Calculated properties

Crystal; Case; Theory; Remark; Result
gas-phase reaction InCl2(OtBu) → InCl2 + OtBu; -; a collision-limit estimate on ωB97M(2)//PBE0-D3(BJ); not checked against measurements; "common logarithm of an upper bound on the high-pressure-limit rate constant in s⁻¹ at 200 °C -14.1; common logarithm of an upper bound on the high-pressure-limit rate constant in s⁻¹ at 300 °C -8.2; common logarithm of an upper bound on the high-pressure-limit rate constant in s⁻¹ at 400 °C -4.0"
gas-phase reaction CuEt → Cu + Et; -; a collision-limit estimate on r²SCAN-D4//PBE0-D3(BJ); not checked against measurements; "common logarithm of an upper bound on the high-pressure-limit rate constant in s⁻¹ at 200 °C -7.4; common logarithm of an upper bound on the high-pressure-limit rate constant in s⁻¹ at 300 °C -3.2; common logarithm of an upper bound on the high-pressure-limit rate constant in s⁻¹ at 400 °C -0.2"
the gas-phase reaction Zr(OMe)4(py) → Zr(OMe)4 + pyridine; py: pyridine; a collision-limit estimate on ωB97M-V//PBE0-D3(BJ); not checked against measurements; "common logarithm of an upper bound on the high-pressure-limit rate constant in s⁻¹ at 200 °C 11.4; common logarithm of an upper bound on the high-pressure-limit rate constant in s⁻¹ at 300 °C 12.6"
gas-phase reaction ZrCl3(NEtMe) → ZrCl2(NEtMe) + Cl; -; a collision-limit estimate on ωB97M-V//PBE0-D3(BJ); not checked against measurements; "common logarithm of an upper bound on the high-pressure-limit rate constant in s⁻¹ at 200 °C -37.1; common logarithm of an upper bound on the high-pressure-limit rate constant in s⁻¹ at 300 °C -27.7; common logarithm of an upper bound on the high-pressure-limit rate constant in s⁻¹ at 400 °C -21.1"
the gas-phase reaction MgCp2 → MgCp + Cp; -; a collision-limit estimate on PBE0-D3(BJ); not checked against measurements; "common logarithm of an upper bound on the high-pressure-limit rate constant in s⁻¹ at 200 °C -16.4; common logarithm of an upper bound on the high-pressure-limit rate constant in s⁻¹ at 300 °C -10.1; common logarithm of an upper bound on the high-pressure-limit rate constant in s⁻¹ at 400 °C -5.7"
the gas-phase reaction HfCpH3 → HfCpH2 + H; -; a collision-limit estimate on ωB97M(2)//PBE0-D3(BJ); not checked against measurements; "common logarithm of an upper bound on the high-pressure-limit rate constant in s⁻¹ at 200 °C -18.7; common logarithm of an upper bound on the high-pressure-limit rate constant in s⁻¹ at 300 °C -12.3; common logarithm of an upper bound on the high-pressure-limit rate constant in s⁻¹ at 400 °C -7.8"
gas-phase reaction MoCl5 → MoCl4 + Cl; -; a collision-limit estimate on ωB97M-V//PBE0-D3(BJ); not checked against measurements; "common logarithm of an upper bound on the high-pressure-limit rate constant in s⁻¹ at 200 °C -1.3; common logarithm of an upper bound on the high-pressure-limit rate constant in s⁻¹ at 300 °C 1.8; common logarithm of an upper bound on the high-pressure-limit rate constant in s⁻¹ at 400 °C 4.0"
gas-phase reaction TiCpMe3 → TiCpMe2 + Me; -; a collision-limit estimate on r²SCAN-D4//PBE0-D3(BJ); not checked against measurements; "common logarithm of an upper bound on the high-pressure-limit rate constant in s⁻¹ at 200 °C -7.7; common logarithm of an upper bound on the high-pressure-limit rate constant in s⁻¹ at 300 °C -3.3; common logarithm of an upper bound on the high-pressure-limit rate constant in s⁻¹ at 400 °C -0.2"
gas-phase reaction Ti(nBu)Cl3 → TiCl3 + nBu; -; a collision-limit estimate on ωB97M-V//PBE0-D3(BJ); "not checked against measurements; unsure, as CCSD(T) disagrees"; "common logarithm of an upper bound on the high-pressure-limit rate constant in s⁻¹ at 200 °C -2.0; common logarithm of an upper bound on the high-pressure-limit rate constant in s⁻¹ at 300 °C 1.8; common logarithm of an upper bound on the high-pressure-limit rate constant in s⁻¹ at 400 °C 4.4"
gas-phase reaction InEtCl2 → InCl2 + Et; -; a collision-limit estimate on ωB97M-V//PBE0-D3(BJ); not checked against measurements; "common logarithm of an upper bound on the high-pressure-limit rate constant in s⁻¹ at 200 °C -7.8; common logarithm of an upper bound on the high-pressure-limit rate constant in s⁻¹ at 300 °C -3.1; common logarithm of an upper bound on the high-pressure-limit rate constant in s⁻¹ at 400 °C 0.3"
gas-phase reaction Hf(GeH3)(NMe2)3 → Hf(NMe2)3 + GeH3; -; a collision-limit estimate on r²SCAN-D4//PBE0-D3(BJ); not checked against measurements; "common logarithm of an upper bound on the high-pressure-limit rate constant in s⁻¹ at 200 °C -13.1; common logarithm of an upper bound on the high-pressure-limit rate constant in s⁻¹ at 300 °C -7.6; common logarithm of an upper bound on the high-pressure-limit rate constant in s⁻¹ at 400 °C -3.7"
gas-phase reaction Sn(iPr)(NMe2)3 → Sn(NMe2)3 + iPr; -; a collision-limit estimate on r²SCAN-D4//PBE0-D3(BJ); not checked against measurements; "common logarithm of an upper bound on the high-pressure-limit rate constant in s⁻¹ at 200 °C 1.0; common logarithm of an upper bound on the high-pressure-limit rate constant in s⁻¹ at 300 °C 4.4; common logarithm of an upper bound on the high-pressure-limit rate constant in s⁻¹ at 400 °C 6.8"
the gas-phase reaction ZrCl3(acac) → ZrCl3 + acac; acac: acetylacetonato; a collision-limit estimate on PBE0-D3(BJ); not checked against measurements; "common logarithm of an upper bound on the high-pressure-limit rate constant in s⁻¹ at 200 °C -33.7; common logarithm of an upper bound on the high-pressure-limit rate constant in s⁻¹ at 300 °C -24.3; common logarithm of an upper bound on the high-pressure-limit rate constant in s⁻¹ at 400 °C -17.7"
gas-phase reaction Sb(SMe)3 → Sb(SMe)2 + SMe; -; a collision-limit estimate on ωB97M-V//PBE0-D3(BJ); not checked against measurements; "common logarithm of an upper bound on the high-pressure-limit rate constant in s⁻¹ at 200 °C -7.4; common logarithm of an upper bound on the high-pressure-limit rate constant in s⁻¹ at 300 °C -2.9; common logarithm of an upper bound on the high-pressure-limit rate constant in s⁻¹ at 400 °C 0.3"
the gas-phase reaction ZrCl4(NHMe2) → ZrCl4 + HNMe2; -; a collision-limit estimate on CCSD(T)//PBE0-D3(BJ); not checked against measurements; "common logarithm of an upper bound on the high-pressure-limit rate constant in s⁻¹ at 200 °C 6.0; common logarithm of an upper bound on the high-pressure-limit rate constant in s⁻¹ at 300 °C 8.1; common logarithm of an upper bound on the high-pressure-limit rate constant in s⁻¹ at 400 °C 9.6"
gas-phase reaction NbCl5(OMe2) → NbCl5 + Me2O; -; a collision-limit estimate on CCSD(T)//PBE0-D3(BJ); not checked against measurements; "common logarithm of an upper bound on the high-pressure-limit rate constant in s⁻¹ at 200 °C 9.2; common logarithm of an upper bound on the high-pressure-limit rate constant in s⁻¹ at 300 °C 10.7; common logarithm of an upper bound on the high-pressure-limit rate constant in s⁻¹ at 400 °C 11.7"
the gas-phase reaction SnMe3(iBu) → SnMe3 + iBu; -; a collision-limit estimate on PBE0-D3(BJ); not checked against measurements; "common logarithm of an upper bound on the high-pressure-limit rate constant in s⁻¹ at 200 °C -10.0; common logarithm of an upper bound on the high-pressure-limit rate constant in s⁻¹ at 300 °C -4.7; common logarithm of an upper bound on the high-pressure-limit rate constant in s⁻¹ at 400 °C -1.1"
gas-phase reaction Al(CH2SiMe3)Cl2 → AlCl2 + CH2SiMe3; -; a collision-limit estimate on ωB97M(2)//PBE0-D3(BJ); not checked against measurements; "common logarithm of an upper bound on the high-pressure-limit rate constant in s⁻¹ at 200 °C -20.0; common logarithm of an upper bound on the high-pressure-limit rate constant in s⁻¹ at 300 °C -13.0; common logarithm of an upper bound on the high-pressure-limit rate constant in s⁻¹ at 400 °C -8.1"
gas-phase reaction VCl3(NEt2) → VCl3 + NEt2; -; a collision-limit estimate on ωB97M-V//PBE0-D3(BJ); "not checked against measurements; unsure, as CCSD(T) disagrees"; "common logarithm of an upper bound on the high-pressure-limit rate constant in s⁻¹ at 200 °C -7.5; common logarithm of an upper bound on the high-pressure-limit rate constant in s⁻¹ at 300 °C -2.8; common logarithm of an upper bound on the high-pressure-limit rate constant in s⁻¹ at 400 °C 0.5"
gas-phase reaction [Pb(NMe2)2]2 → 2 Pb(NMe2)2; -; a collision-limit estimate on ωB97M-V//PBE0-D3(BJ); not checked against measurements; "common logarithm of an upper bound on the high-pressure-limit rate constant in s⁻¹ at 200 °C 3.8; common logarithm of an upper bound on the high-pressure-limit rate constant in s⁻¹ at 300 °C 6.7; common logarithm of an upper bound on the high-pressure-limit rate constant in s⁻¹ at 400 °C 8.7"
the gas-phase reaction NiCl2(PMe3)2 → NiCl2(PMe3) + PMe3; -; a collision-limit estimate on ωB97M-V//PBE0-D3(BJ); "not checked against measurements; unsure, as CCSD(T) disagrees; a ground state's spin is unsure"; "common logarithm of an upper bound on the high-pressure-limit rate constant in s⁻¹ at 200 °C 6.8; common logarithm of an upper bound on the high-pressure-limit rate constant in s⁻¹ at 300 °C 9.2; common logarithm of an upper bound on the high-pressure-limit rate constant in s⁻¹ at 400 °C 10.8"
gas-phase reaction Ti(SiMe3)4 → Ti(SiMe3)3 + SiMe3; -; a collision-limit estimate on ωB97M(2)//PBE0-D3(BJ); not checked against measurements; "common logarithm of an upper bound on the high-pressure-limit rate constant in s⁻¹ at 200 °C -3.6; common logarithm of an upper bound on the high-pressure-limit rate constant in s⁻¹ at 300 °C 0.6; common logarithm of an upper bound on the high-pressure-limit rate constant in s⁻¹ at 400 °C 3.4"
gas-phase reaction PH2(SiH3) → PH2 + SiH3; -; a collision-limit estimate on r²SCAN-D4//PBE0-D3(BJ); not checked against measurements; "common logarithm of an upper bound on the high-pressure-limit rate constant in s⁻¹ at 200 °C -13.1; common logarithm of an upper bound on the high-pressure-limit rate constant in s⁻¹ at 300 °C -7.7; common logarithm of an upper bound on the high-pressure-limit rate constant in s⁻¹ at 400 °C -4.0"
gas-phase reaction ZnMeCl → ZnCl + Me; -; a collision-limit estimate on ωB97M-V//PBE0-D3(BJ); not checked against measurements; "common logarithm of an upper bound on the high-pressure-limit rate constant in s⁻¹ at 200 °C -17.1; common logarithm of an upper bound on the high-pressure-limit rate constant in s⁻¹ at 300 °C -11.0; common logarithm of an upper bound on the high-pressure-limit rate constant in s⁻¹ at 400 °C -6.7"
gas-phase reaction SnCl(NMe2)3 → SnCl(NMe2)2 + NMe2; -; a collision-limit estimate on ωB97M(2)//PBE0-D3(BJ); not checked against measurements; "common logarithm of an upper bound on the high-pressure-limit rate constant in s⁻¹ at 200 °C -6.0; common logarithm of an upper bound on the high-pressure-limit rate constant in s⁻¹ at 300 °C -1.3; common logarithm of an upper bound on the high-pressure-limit rate constant in s⁻¹ at 400 °C 2.0"
gas-phase reaction InHF2 → InF2 + H; -; a collision-limit estimate on r²SCAN-D4//PBE0-D3(BJ); not checked against measurements; "common logarithm of an upper bound on the high-pressure-limit rate constant in s⁻¹ at 200 °C -13.9; common logarithm of an upper bound on the high-pressure-limit rate constant in s⁻¹ at 300 °C -8.6; common logarithm of an upper bound on the high-pressure-limit rate constant in s⁻¹ at 400 °C -4.9"
the gas-phase reaction [InH2(vinyl)]2 → 2 InH2(vinyl); -; a collision-limit estimate on PBE0-D3(BJ); not checked against measurements; "common logarithm of an upper bound on the high-pressure-limit rate constant in s⁻¹ at 200 °C 9.1; common logarithm of an upper bound on the high-pressure-limit rate constant in s⁻¹ at 300 °C 10.9; common logarithm of an upper bound on the high-pressure-limit rate constant in s⁻¹ at 400 °C 12.1"
the gas-phase reaction InMe2(NH2) → InMe2 + NH2; -; a collision-limit estimate on PBE0-D3(BJ); not checked against measurements; "common logarithm of an upper bound on the high-pressure-limit rate constant in s⁻¹ at 200 °C -15.9; common logarithm of an upper bound on the high-pressure-limit rate constant in s⁻¹ at 300 °C -10.0; common logarithm of an upper bound on the high-pressure-limit rate constant in s⁻¹ at 400 °C -5.8"
gas-phase reaction Y(nPr)Cl2 → YCl2 + nPr; -; a collision-limit estimate on PBE0-D3(BJ); not checked against measurements; "common logarithm of an upper bound on the high-pressure-limit rate constant in s⁻¹ at 200 °C -10.4; common logarithm of an upper bound on the high-pressure-limit rate constant in s⁻¹ at 300 °C -5.2; common logarithm of an upper bound on the high-pressure-limit rate constant in s⁻¹ at 400 °C -1.5"
the gas-phase reaction Si(allyl)Me3 → SiMe3 + allyl; -; a collision-limit estimate on r²SCAN-D4//PBE0-D3(BJ); not checked against measurements; "common logarithm of an upper bound on the high-pressure-limit rate constant in s⁻¹ at 200 °C -12.5; common logarithm of an upper bound on the high-pressure-limit rate constant in s⁻¹ at 300 °C -7.0; common logarithm of an upper bound on the high-pressure-limit rate constant in s⁻¹ at 400 °C -3.2"
gas-phase reaction ZrF2(OH)2 → ZrF(OH)2 + F; -; a collision-limit estimate on CCSD(T)//PBE0-D3(BJ); not checked against measurements; "common logarithm of an upper bound on the high-pressure-limit rate constant in s⁻¹ at 200 °C -54.5; common logarithm of an upper bound on the high-pressure-limit rate constant in s⁻¹ at 300 °C -42.1; common logarithm of an upper bound on the high-pressure-limit rate constant in s⁻¹ at 400 °C -33.4"
the gas-phase reaction Ge(NMe2)4 → Ge(NMe2)3 + NMe2; -; a collision-limit estimate on r²SCAN-D4//PBE0-D3(BJ); not checked against measurements; "common logarithm of an upper bound on the high-pressure-limit rate constant in s⁻¹ at 200 °C -7.4; common logarithm of an upper bound on the high-pressure-limit rate constant in s⁻¹ at 300 °C -2.5; common logarithm of an upper bound on the high-pressure-limit rate constant in s⁻¹ at 400 °C 1.0"